Calculated properties

Q: What does r2SCAN meta-GGA give for vacancy-mediated migration of K in tetragonal NbAl3 (space group I4/mmm, tetragonal) (on Al's site, paired with a vacancy of Al) (remark: not checked against measurements)?
A: The solute–vacancy binding energy (positive = attractive) is 0.54 eV.

Task: estimate the PBEsol on r2SCAN geometries result for vacancy-mediated migration of Mg in cubic RuTi (space group Pm-3m, cubic) (on Ti's site, paired with a vacancy of Ti) (remark: not checked against measurements; may not be converged with the cell's size).
Answer: solute–vacancy binding energy (positive = attractive) -0.36 eV

Task: estimate the PBEsol on r2SCAN geometries result for vacancy-mediated migration of Os in cubic RuSi (space group Pm-3m, cubic) (starting from Os on Si's site and a vacancy of Si, whose lowest pair has Os moved to Ru's site) (remark: not checked against measurements; may not be converged with the cell's size; the host rearranges differently round the pair and the lone vacancy).
Answer: solute–vacancy binding energy (positive = attractive) 0.60 eV

Q: What does r2SCAN meta-GGA give for vacancy-mediated migration of Mn in cubic NbC (space group Fm-3m, cubic) (on C's site, paired with a vacancy of C) (remark: not checked against measurements)?
A: The solute–vacancy binding energy (positive = attractive) is 0.21 eV.

Task: estimate the RPBE on r2SCAN geometries result for vacancy-mediated migration of Zn in hexagonal NbN (space group P-6m2, hexagonal) (on Nb's site, paired with a vacancy of Nb) (remark: not checked against measurements).
Answer: solute–vacancy binding energy (positive = attractive) 0.55 eV